DFT results

With r²SCAN, we obtain for MnRuTe4 (space group P2/m) a formation energy of -0.3 eV per atom.
Calculations on a (2 1 0)-oriented surface of cubic Ni₉As₈ (space group Fm3̄m) (spin-unpolarized) with GGA-PBEsol (remark: perhaps lowered by a distortion) yield a surface energy of 1.1 J/m².
Calculations on rhombohedral Ta₂Ni₄Ir₃Al₆ (space group R3m) with r²SCAN yield a net magnetic moment of 0.0 μB per atom.
With HSEsol, we obtain for cubic KCd₂₆Se₂₆I (space group F4̄3m) a net magnetic moment of 0.0 μB per atom.
Calculations on hexagonal Ti₂P₃ (space group P6₃/mmc) with r²SCAN yield a density of 3.62 g/cm³, an energy above competing phases of 212 meV/atom, a cohesive energy of 4.75 eV/atom and a states at Fermi level of 0.60 per eV per atom.
With r²SCAN+rVV10, we obtain for CsMgScSe2S (space group P21/m) a volume of 29 Å³ per atom.
Calculations on monoclinic Li₈PbCd₃Sn₄S₁₅ (space group Pm) with r²SCAN yield a volume of 24 Å³ per atom.
Calculations on a (1 1 0)-oriented surface of tetragonal Ta₂Co₂GaAs (space group I4̄2d) (spin-unpolarized) with r²SCAN yield a surface energy of 2.7 J/m².
With r²SCAN+rVV10, we obtain for the (141) surface of Sr2PtO3 (space group Imm2) (remark: may be polar) a surface energy of 1.2 J/m².
With r²SCAN, we obtain for Ti16Ru15Sb (space group R3m) a density of 8.50 g/cm³, an energy above competing phases of 69 meV/atom, a cohesive energy of 6.13 eV/atom and a states at Fermi level of 0.19 per eV per atom.
Calculations on orthorhombic Ca₅Pb₂O₈ (space group Immm) with HSE yield a volume of 15 Å³ per atom.
Calculations on a (0 1 0)-oriented surface of monoclinic Mg₄Zn₇O₁₁ (space group Cc) with r²SCAN yield a surface energy of 1.2 J/m².
With GGA-PBEsol, we obtain for a (1 0 1̄)-oriented surface of monoclinic Ti₅Ga₂ (space group P2₁/m) a work function of 4.0 eV.
Calculations on tetragonal Ga₅SbAs₄ (space group I4̄) with evGW0 from r²SCAN yield a least direct gap by evGW0 of 1.40 eV.
With r²SCAN, we obtain for a (0 1 0)-oriented surface of orthorhombic Hf₃NiPt₂ (space group Cmcm) (spin-unpolarized) a surface energy of 1.8 J/m².
With r²SCAN, we obtain for Ba3Ca3Au2Si (space group P-62m) a volume of 33 Å³ per atom.
Calculations on Zn5Ga16Sn3As24 (space group P2) with r²SCAN yield a net magnetic moment of 0.0 μB per atom.
Calculations on a (1 1 0)-oriented surface of monoclinic Cs₁₂(HF)(SH)₆(SeH)₄Te (space group Pm) with r²SCAN+rVV10 yield a surface energy of 0.3 J/m².
With r²SCAN, we obtain for hexagonal Co₃Ir (space group P6₃/mmc) a bulk modulus of 247 GPa.
With HSE, we obtain for hexagonal Zn₂Ti₅O₁₂ (space group P6₃mc) a computed least direct gap of 2.81 eV, a density of 4.48 g/cm³ and an energy above competing phases of 104 meV/atom.
With r²SCAN, we obtain for tetragonal Na₅ErMo₄O₁₆ (space group I4₁/a) a density of 4.22 g/cm³ and an energy above competing phases of -4 meV/atom.
With r²SCAN+rVV10, we obtain for monoclinic TlGa₃(BO₃)₄ (space group P2/c) a volume of 9 Å³ per atom.
Calculations on BaSrSmGaS5 (space group Ima2) with HSE (remark: 4f levels left out) yield a computed least direct gap of 2.74 eV and a computed band gap with spin-orbit coupling of 2.73 eV.
Calculations on monoclinic TlIn₂F₇ (space group C2/m) with r²SCAN+rVV10 yield a shear modulus of 29 GPa and a Young's modulus of 74 GPa.